| Compound | Space group | Case | Theory | Remark | Result |
|---|---|---|---|---|---|
| VWN2 | P3m1 | neutral W vacancy (site 1 of 3), 48-atom cell | r2SCAN | - | mean outward relaxation of the nearest neighbours around the defect 0.054 Å; greatest distance moved by any host atom 0.125 Å |
| GaCoRuV(1 1 0) slab | F4̄3m, no. 216 | 4.1 Å thick film | WC | doubtful: it includes the strain energy of another functional's geometry | γ_surf 2.24 J m-2 |
| vanadium sesquisulfide (V₂S₃) | R3̄c, no. 167 | (112̄0) surface, 8.4 Å thick film | r2SCAN | - | net magnetization 0.80 μ_B/atom |
| AgAuPd₂Sc₄ | R3̄m, no. 166 | neutral antisite Pd on the Au sublattice, supercell size: 32 atoms | TM | - | density of states within about 0.4 eV of the Fermi energy 0.812 states/eV per atom |
| NdSeF(1 0 0) slab | P4/nmm, no. 129 | 6.0 Å thick film | PBEsol | - | ⟨dNN⟩ 2.562 Å; z_max − z_min of the slab's atomic positions 5.966 Å; shortest nearest-neighbor distance 2.280 Å |
| CoRu₃Sc₂ | R3̄m, no. 166 | Ni on the Co site, 1 of 4 replaced | PBEsol | - | density of states within about 0.4 eV of the Fermi energy 1.031 states/eV per atom; total magnetization of the cell 0.000 μ_B; largest atomic spin magnetic moment 0.000 μ_B |
| Pt₃SnS₈ | - | freestanding sheet | vdW-DF-cx | - | EA 4.77 eV |
| Ni₂NdSb₂(1 0 0) slab | P4/nmm, no. 129 | 4.4 Å thick film | PBEsol | - | ⟨dNN⟩ 2.553 Å; z_max − z_min of the slab's atomic positions 2.963 Å; shortest nearest-neighbor distance 2.500 Å |
| SnAu₂(1 0 1) slab | I4/mmm, no. 139 | 13.6 Å thick film | r2SCAN | - | γ_surf 0.57 J m-2 |
| MoWS₃Te | Pm, no. 6 | freestanding sheet, 2-layer slab | rev-vdW-DF2 | - | theoretical Eg^dir 1.321 eV |
| Gd2S3-type Sc2O3 | Pnma | (100) surface, 5.6 Å film | PBEsol | - | γ_surf 0.79 J m-2 |
| Li2Cd2Ti | P4/m | - | LDA (VWN) | - | density of states within about 0.4 eV of the Fermi energy 0.781 states/eV per atom; spin polarization near the Fermi level 24.85 %; largest atomic spin magnetic moment 1.457 μ_B |